Simulation summary

β-Ga2O3 (space group C2/m), Si-on-Ga substitution, lowest-energy configuration for each charge state | DFT (r2SCAN) (remark: not checked against measurements) | minimum principal component of the elastic dipole tensor, charge state +1, Fermi level at the valence band maximum (positive for expansion): -6.7 eV | median eigenvalue of Pij for q = +1 and EF = Ev (positive = lattice expansion): -5.6 eV | P_max(q = +1, EF = E_VBM), largest eigenvalue of the elastic dipole tensor (positive = expansion): -4.0 eV
adsorbate-free GaN(11-20), reaction GaCl3(g) → GaCl2* + Cl* (dissociative adsorption; GaCl2 goes to the Ga atom and Cl to the N atom) at two bonded surface atoms (bare Ga and bare N), 1.14 nm² surface cell | transition-state theory on rev-vdW-DF2//r²SCAN+rVV10 (remark: r2SCAN+rVV10 missed its lab check on barriers; a lower path may exist; its electronic state is in doubt) | log10 of the reaction rate per free site in s⁻¹ from the gas at 1 Torr and 900 °C: 0.4 | log10 of the reaction rate per free site in s⁻¹ from the gas at 1 Torr and 1100 °C: 0.6 | log10 of the rate coefficient in s⁻¹ for crossing the barrier out of the adsorbed state at 700 °C: -1.5 | log10 of the rate coefficient in s⁻¹ for crossing the barrier out of the adsorbed state at 900 °C: 1.1 | log10 of the rate coefficient in s⁻¹ for crossing the barrier out of the adsorbed state at 1100 °C: 2.9
bixbyite In2O3, interstitial N, charge +1, spin 1, about C1 symmetry, nucleus: O with 4 In at 2.16 to 2.26 Å, 2.78 Å from the atom with the most spin | hybrid DFT (HSE06) | oxygen-17 hyperfine interaction tensor eigenvalue closest to zero: -3.09 MHz | principal component of A(¹⁷O) with the second-largest magnitude: -5.91 MHz | oxygen-17 hyperfine interaction tensor eigenvalue farthest from zero: -11.1 MHz | A_iso^core(¹⁷O): 2.82 MHz
(0 1 1)-oriented orthorhombic HfSi surface (space group Pnma), outer planes as cut: Si2/Si2/Hf2/Hf2 at depths of 0.0/0.7/1.5/2.2 Å, axes: 6.9 × 3.8 × 5.2 Å | rev-vdW-DF2 (remark: not checked against measurements) | surface energy per unit area (at mid-range chemical potentials): 2.18 J/m^2 | surface energy per unit area (Si-poor limit): 2.47 J/m^2 | surface energy per unit area (Si-rich limit): 1.89 J/m^2